{"compound": "a-As2Se3", "system": "reaction As-As + H2O → As-OH + H-As of one molecule with one As-As bond, at one 2.52 Å bond picked for a low transition state, with the attacked As bonded to 2 Se and 1 As, and the leaving As to 2 Se and 1 As at angles of 86° and 96° to the bond, in the product", "method": "r2SCAN+rVV10", "remark": "a learned potential made the glass; other bonds change too", "Bader charge on As at the site of attack [e]": 0.97, "Bader charge on the leaving As atom [e]": 0.61, "AIM charge on the oxygen atom from the reactant molecule [e]": -1.19, "Bader charge on the transferred H atom [e]": -0.22}